DFT results

ThTeF₂ [Pmmn, no. 59]
functional: r2SCAN
lowest optical phonon at the zone centre (negative if imaginary): 65.49 cm⁻¹

ZnTiN₂ [P3m1, no. 156]
functional: HSE06
calculated smallest direct gap: 2.469 eV